DFT results

Cs<sub>3</sub>H<sub>9</sub>Rh<sub>2</sub> [P6<sub>3</sub>/mmc] by r2SCAN meta-GGA → mean Bader basin volume (Cs) 39.4 Å³, mean Bader basin volume (Rh) 18.8 Å³, mean Bader basin volume (H) 10.1 Å³
Cu<sub>6</sub>SnY<sub>12</sub> [Im-3] by r2SCAN meta-GGA → field gradient Vzz (Sn) 0.00 ×10²¹ V/m²
InSe<sub>3</sub> [P1] by r2SCAN+rVV10 → electrons per atom (filled shells, In 5s) 1.1, band centre from the valence band top (filled shells, In 5s) -5.91 eV, electrons per atom (filled shells, In 5p) 1.5, electrons per atom (filled shells, Se 4p) 4.3, band centre from the valence band top (filled shells, Se 4p) -2.67 eV
Pb<sub>4</sub>S<sub>4</sub>SnTe [R3m] by r2SCAN+rVV10 → electrons per atom (filled shells, Pb 6s) 1.9, band centre from the valence band top (filled shells, Pb 6s) -7.70 eV, electrons per atom (filled shells, Pb 6p) 1.6, electrons per atom (filled shells, Sn 5s) 1.9, band centre from the valence band top (filled shells, Sn 5s) -5.81 eV, electrons per atom (filled shells, Sn 5p) 1.8
Hf<sub>4</sub>N<sub>8</sub>Sc<sub>3</sub>Ta [R-3m] by r2SCAN meta-GGA → bulk modulus 262 GPa
Al<sub>4</sub>Zr<sub>5</sub> [P6<sub>3</sub>/mcm] by r2SCAN meta-GGA → mean Bader charge (Zr) 0.84 e, mean Bader charge (Al) -1.05 e
Sn [I4/m] by r2SCAN meta-GGA → states at the Fermi level 0.47 per eV per atom
Ag<sub>2</sub>EuTe<sub>2</sub> [P-3m1] by r2SCAN+U → mean spins with what they induce (Eu) 6.98 μB